Computed values

| Compound | Space group | Case | Method | Result |
|---|---|---|---|---|
| Y4PtAl3 | Pmm2, No. 25 | - | HSE | mean density of states in a window of roughly ±0.4 eV centred on E_F 0.596 states/eV per atom |
| Ni3Cu2Al | P-3, No. 147 | Ni_Al (q = 0) center, supercell size: 36 atoms | HSEsol | mean density of states in a window of roughly ±0.4 eV centred on E_F 0.282 states/eV per atom; spin polarization near E_F -33.15 %; net spin magnetisation per cell 7.835 μB; maximum site-projected spin moment 1.103 μB |
| FeCo8Ni | Pm, No. 6 | - | r²SCAN | mean density of states in a window of roughly ±0.4 eV centred on E_F 0.846 states/eV per atom; spin polarization near E_F -71.36 %; maximum site-projected spin moment 2.892 μB |
| LaCdIn2Al4 | P4/mmm, No. 123 | - | HSE | mean density of states in a window of roughly ±0.4 eV centred on E_F 0.298 states/eV per atom |
| Ag4Sn3Se8 | R-3m, No. 166 | V_Se (q = 0) center (4-fold site), supercell size: 30 atoms | GGA-PBEsol | mean density of states in a window of roughly ±0.4 eV centred on E_F 0.406 states/eV per atom |
| Hf4Zr2CO2 | C2/m, No. 12 | - | GGA-PBEsol | mean density of states in a window of roughly ±0.4 eV centred on E_F 0.747 states/eV per atom; shear modulus (VRH average) 78.79 GPa; isotropic Young's modulus in the Voigt–Reuss–Hill (VRH) scheme 206.0 GPa; maximum zone-centre vibrational frequency of the computational cell 586.6 1/cm; ΔE_mix vs. P-31m Zr6CO2 and P-31m Hf6CO2 -1.476 meV atom⁻¹; polycrystalline Poisson's ratio ν (Hill average) 0.307 |
| Ti3Rh2NiGaAl2 | Amm2 | neutral Ti vacancy (site 2 of 2), 27-atom cell | r²SCAN | mean density of states in a window of roughly ±0.4 eV centred on E_F 0.601 states/eV per atom |
| Y3CuAl3Si2 | P31m, No. 157 | Sn_Al center, 1/9 substitution | GGA-PBEsol | mean density of states in a window of roughly ±0.4 eV centred on E_F 0.401 states/eV per atom |